Calculated properties

Calculations on Ag2NbO2(PO4) in C2/m, no. 12 with r2SCAN + SOC yield a valence spin splitting of 0.00 meV, a valence spin splitting coefficient α of 0.00 eV Å, a conduction spin splitting of 0.00 meV and a conduction spin splitting coefficient α of 0.00 eV Å. With r2SCAN+rVV10, we obtain for Fr3InS3 in C2/m a computed least direct gap of 2.47 eV, a computed band gap with spin-orbit coupling of 2.46 eV and a computed least direct gap with spin-orbit coupling of 2.46 eV. With DFT (r2SCAN), we obtain for ZrCuZn2 in F-43m, no. 216 a plasma frequency of 5.39 eV, a rms Fermi velocity of 7.28 ×10⁵ m/s and a resistivity times mean free path of 12.4 ×10⁻¹⁶ Ω m². Calculations on Sr3In2P4 in C2/c, no. 15 with r2SCAN+rVV10 yield a gap slope with pressure of -11.9 meV/GPa, a computed gap slope with log volume of 0.60 eV and a hydrostatic bulk modulus of 50.2 GPa. With DFT (r2SCAN), we obtain for LaY15Sc4 in P4/mmm, no. 123 a volume of 32 Å³ per atom. Calculations on tetragonal LaOF in P4/nmm, no. 129 with DFT (r2SCAN) yield a nearest neighbours (La–O) of 2.39 Å and a nearest neighbours (La–F) of 2.63 Å. With DFT (r2SCAN), we obtain for BaYNiS3 in Cmcm, no. 63 a field gradient Vzz (Ni) of 11.8 ×10²¹ V/m², a field gradient's asymmetry (Ni) of 0.36, a quadrupole coupling size (Ni) of 46.4 MHz and a highest NQR line (Ni) of 23.7 MHz. Calculations on C16H14Cl2O3 in P21 with r2SCAN+rVV10 yield a nearest neighbours (H–O) of 1.00 Å, a nearest neighbours (C–H) of 1.08 Å, a nearest neighbours (C–O) of 1.24 Å, a nearest neighbours (C–C) of 1.39 Å and a nearest neighbours (C–Cl) of 1.74 Å.